Computed values

Crystal, Case, Functional, Remark, Result
low-density amorphous InGaZnO4 (5.24 g/cm³), O atom (of those within 4 Å) whose 1s level changes most at an O vacancy (charge +2), r2SCAN with a full core hole, such values missed their lab check; a learned potential made the glass; some sites aren't minima in HSE06; most sites include a lasting rearrangement of the glass, "⟨ΔE_centroid⟩ (O K-edge XAS, same atom with defect minus without, mean over 35 sites) -0.12 eV; O K-edge absorption centroid shift relative to the same atom without the defect, minimum over 35 sites -0.65 eV; change in centroid energy of an atom's O K-edge absorption on introducing the defect, highest of 35 sites 0.41 eV; 1σ width of the distribution of O K-edge absorption centroid shifts over 35 sites 0.26 eV; O K-edge XAS center-of-mass shift vs. the same atom with no defect (avg. of the 3 sites with 1 O–Ga and 2 O–Zn bonds) -0.10 eV; O K-edge XAS center-of-mass shift vs. the same atom with no defect (avg. of the 3 sites with 2 O–In and 1 O–Ga bonds) -0.13 eV"
amorphous In2O3, O atom (of those within 4 Å) whose 1s level changes most at an O vacancy (charge 0), r2SCAN with half a core hole, such values missed their lab check; a learned potential made the glass; most sites may ionize in a larger cell; some sites aren't minima in HSE06; some sites include a lasting rearrangement of the glass, "⟨ΔE_centroid⟩ (O K-edge XAS, same atom with defect minus without, mean over 21 sites) -0.17 eV; O K-edge absorption centroid shift relative to the same atom without the defect, minimum over 21 sites -0.63 eV; change in centroid energy of an atom's O K-edge absorption on introducing the defect, highest of 21 sites 0.46 eV; 1σ width of the distribution of O K-edge absorption centroid shifts over 21 sites 0.25 eV; O K-edge XAS centroid shift versus the same atom in the defect-free cell, averaged over 8 sites with 3 In neighbours -0.16 eV; O K-edge XAS centroid shift versus the same atom in the defect-free cell, averaged over 13 sites with 4 In neighbours -0.17 eV"